GaLa2Sn (Amm2); MS-PBEl (remark: doubtful: it includes the strain energy of another functional's geometry); E_form -0.78 eV per atom
CCoMgNi2 (P4/mmm); SCAN (remark: doubtful: it includes the strain energy of another functional's geometry); E_form -0.07 eV per atom